According to r2SCAN ΔSCF on r2SCAN+rVV10 geometries, a surface Hf atom (bonded to 6 O, and to N of the adsorbate; 1.1 Å below the adsorbate-free surface's top heavy atom) beside intact adsorbed HNMe2 on surface-hydroxylated m-HfO2(001) (7.6 OH_br/nm²) (coverage 0.95 per nm²) (remark: its lab check passed, but had no case like this; less sure for a transition metal in a compound) has a ΔBE(Hf 4f7/2) vs. the substrate peak of -0.02 eV, an initial-state term of ΔE_B(Hf 4f7/2) relative to the substrate line of -0.17 eV and a Hf 4f7/2 final-state shift vs. the substrate line of 0.15 eV.